Simulation summary

Task: estimate the HSE06 result for La6IrTe2 (space group P31m).
Answer: density of electronic states g(E) within roughly 0.4 eV on either side of the Fermi level 0.802 states/eV per atom